Br3Cs (No. 2) was studied in PET-OMAD-S (machine-learned potential) (remark: without LO-TO splitting), where its highest-frequency Γ mode without LO–TO splitting equals 174 cm-1.
Br2K (No. 12) (+4.5% biaxial strain in the (100) plane, other dimensions held) was studied in DFT-PBEsol, where its theoretical lowest direct bandgap equals 2.165 eV.